CuMnTeO<sub>6</sub> (Pc, monoclinic) / a test of r²SCAN+U's magnetic order (no splitting calculated) (remark: not an altermagnet) / average altermagnetic spin splitting (HSE06): 0.000 eV
spinel ZnFe2O4 (Fd-3m) / a test of r²SCAN's magnetic order (no splitting calculated) (remark: not an altermagnet) / average altermagnetic spin splitting (HSE06): 0.000 eV
FeAsO<sub>3</sub> (Pnma, orthorhombic) / HSE06 hybrid DFT / average altermagnetic spin splitting (HSE06): 0.0294 eV
orthorhombic FeGaO<sub>3</sub> (Pna2<sub>1</sub>, orthorhombic) / a test of r²SCAN's magnetic order (no splitting calculated) (remark: not an altermagnet) / average altermagnetic spin splitting (HSE06): 0.000 eV
Mn<sub>2</sub>O(BO<sub>3</sub>) (P2<sub>1</sub>/c, monoclinic) / a test of r²SCAN+U's magnetic order (no splitting calculated) (remark: not an altermagnet) / average altermagnetic spin splitting (HSE06): 0.000 eV
Mg<sub>2</sub>VF<sub>6</sub> (P4<sub>2</sub>/mnm, tetragonal) / a test of r²SCAN+U's magnetic order (no splitting calculated) (remark: not an altermagnet) / average altermagnetic spin splitting (HSE06): 0.000 eV
double perovskite LiLa<sub>2</sub>RuO<sub>6</sub> / HSE06 hybrid DFT / average altermagnetic spin splitting (HSE06): 0.0282 eV
SrNi<sub>4</sub>O<sub>8</sub> (R-3m, rhombohedral) / a test of r²SCAN+U's magnetic order (no splitting calculated) (remark: not an altermagnet) / average altermagnetic spin splitting (HSE06): 0.000 eV
Na2Cu2Si4O11·2H2O (P-1) / a test of r²SCAN+rVV10's magnetic order (no splitting calculated) (remark: not an altermagnet) / average altermagnetic spin splitting (HSE06): 0.000 eV
MnGa4O8 (C2/m) / a test of r²SCAN's magnetic order (no splitting calculated) (remark: not an altermagnet) / average altermagnetic spin splitting (HSE06): 0.000 eV
CoO<sub>2</sub> (C2/m, monoclinic) / a test of r²SCAN+U's magnetic order (no splitting calculated) (remark: not an altermagnet) / average altermagnetic spin splitting (HSE06): 0.000 eV
K2CeMnO4 (P2/m) / a test of r²SCAN+U's magnetic order (no splitting calculated) (remark: not an altermagnet) / average altermagnetic spin splitting (HSE06): 0.000 eV
MgVF5 (C2/c) / a study of an altermagnet's splitting in HSE06 (with r²SCAN+U's k-mesh correction) (remark: from a coarse k-mesh) / average altermagnetic spin splitting (HSE06): 0.012 eV
CuMg2IrO6 (P21/c) / HSE06 hybrid DFT / average altermagnetic spin splitting (HSE06): 0.086 eV
Cu<sub>5</sub>MgO<sub>8</sub> (I-4m2, tetragonal) / a test of r²SCAN+U's magnetic order (no splitting calculated) (remark: not an altermagnet) / average altermagnetic spin splitting (HSE06): 0.000 eV
Gd2O2Te (I4/mmm) / a test of r²SCAN's magnetic order (no splitting calculated) (remark: not an altermagnet) / average altermagnetic spin splitting (HSE06): 0.000 eV
Mn2V3O8 (C2/m) / a test of r²SCAN's magnetic order (no splitting calculated) (remark: not an altermagnet) / average altermagnetic spin splitting (HSE06): 0.000 eV
tetragonal TiNiTeO6 (P4_2nm, No. 102) / a test of r²SCAN+U's magnetic order (no splitting calculated) (remark: not an altermagnet) / average altermagnetic spin splitting (HSE06): 0.000 eV
Bi<sub>2</sub>VO<sub>5</sub> (C2/c, monoclinic) / a test of r²SCAN+U's magnetic order (no splitting calculated) (remark: not an altermagnet) / average altermagnetic spin splitting (HSE06): 0.000 eV
NiO (Fm-3m) / a test of r²SCAN+U's magnetic order (no splitting calculated) (remark: not an altermagnet) / average altermagnetic spin splitting (HSE06): 0.000 eV
Al<sub>2</sub>VF<sub>9</sub> (P-3m1, trigonal) / a test of r²SCAN+U's magnetic order (no splitting calculated) (remark: not an altermagnet) / average altermagnetic spin splitting (HSE06): 0.000 eV
Sr<sub>2</sub>Cu(SeO<sub>3</sub>)<sub>2</sub>Cl<sub>2</sub> (P2<sub>1</sub>/c, monoclinic) / a test of r²SCAN's magnetic order (no splitting calculated) (remark: not an altermagnet) / average altermagnetic spin splitting (HSE06): 0.000 eV
V3O7 (C2/c) / a test of r²SCAN+U's magnetic order (no splitting calculated) (remark: not an altermagnet) / average altermagnetic spin splitting (HSE06): 0.000 eV
CsNiInF<sub>6</sub> (Imma, orthorhombic) / a study of an altermagnet's splitting in HSE06 (with r²SCAN+U's k-mesh correction) (remark: from a coarse k-mesh) / average altermagnetic spin splitting (HSE06): 0.006 eV